When C13H14ClNO7S (P-1) is calculated with r²SCAN+rVV10, the formation energy per atom is -0.4 eV/atom.
We ran r2SCAN on AgInZrS4 (Imma) and found that its number of electrons in occupied 4d states per Ag atom is 9.8, its band center ε_4d − E_VBM of occupied Ag states is -2.89 eV, its number of electrons in occupied 5s states per In atom is 0.9, its band center ε_5s − E_VBM of occupied In states is -6.27 eV, its number of electrons in occupied 5p states per In atom is 1.5 and its number of electrons in occupied 4d states per Zr atom is 2.5.
We ran r2SCAN on Ga5Ag5Ba2 (Amm2) and found that its N_5d(EF) of Ba in states/(eV·Ba atom) is 0.57, its N_4d(EF) of Ag in states/(eV·Ag atom) is 0.051, its N_4s(EF) of Ga in states/(eV·Ga atom) is 0.064 and its N_4p(EF) of Ga in states/(eV·Ga atom) is 0.31.
When spinel ZnLi2Cl4 is calculated with r2SCAN, the number of electrons in occupied 3d states per Zn atom is 10, the band center ε_3d − E_VBM of occupied Zn states is -4.91 eV, the number of electrons in occupied 3p states per Cl atom is 5.7 and the band center ε_3p − E_VBM of occupied Cl states is -1.37 eV.
We ran r²SCAN shifted to the HSE06 gap on BiYbGeO5 (Pbca) and found that its n(0) is 1.89, its clamped-ion dielectric permittivity ε(∞) is 3.56, its refractive index at a wavelength of 589 nm is 1.91, its Δn (long-wavelength limit) is 0.010, its optical birefringence at 589 nm is 0.010 and its constringence is 51.
When YbSeO3F (P21/c) is calculated with r2SCAN, the formation energy per atom is -2.4 eV/atom.
When Zr5Fe (C2/m) is calculated with r2SCAN, the formation energy per atom is 0.0 eV/atom.
When Cr3Ca3N5 (P-1) is calculated with r2SCAN, the largest magnetic moment from the spin density integrated over an atomic sphere is 1.74 Bohr magnetons.